We ran PBEsol on AlAgZn in P-6m2 and found that its calculated band gap is 0.0 eV.
We ran HSE06 on Mg2Zn2S3Se in P3m1 (uniaxial [11-20] strain of +2%) and found that its calculated band gap is 2.9 eV.